Calculated properties

- an adlayer of NH on Si-terminated C54-TiSi2(111), 1.36 nm² cell: r2SCAN+rVV10//rev-vdW-DF2 (remark: not checked against measurements; the surface itself rearranges; a forced packing, past saturation) mean formation energy per adsorbate (16.9 per nm², against NH3(g) and H2(g)) -0.29 eV